Computed values

Formula	Case	Method	Remark	Result
nitrogen vacancy (V_N) in the vicinity of the SiO2/GaN(1-100) interface	1.8 Å into the GaN from interface 2, at a site bonded to 4 Ga	HSE06	one site in one model; one charge is only metastable; the defect moves or rebonds away from this site; a charge may be bound only by the small cell; this method missed its lab check	thermodynamic charge-state transition energy (+3/+2) from the valence band top of GaN -0.72 eV; trap depth below the GaN conduction band edge, +3/+2 transition 3.93 eV; +3/+2 trap level above the valence band edge of amorphous SiO2 0.55 eV; energy from the +3/+2 transition level up to the amorphous SiO2 CBM 6.92 eV
nitrogen vacancy (V_N) in the vicinity of the Al2O3/GaN(0001) interface	4.1 Å into the GaN from interface 1, the Ga face, (0001), of GaN against Al2O3, at a site bonded to 4 Ga	TASK	one site in one model; the same calculation in HSE06 missed its lab check	thermodynamic charge-state transition energy (+1/0) from the valence band top of GaN 2.52 eV; thermodynamic charge-state transition energy (0/-1) from the valence band top of GaN 2.56 eV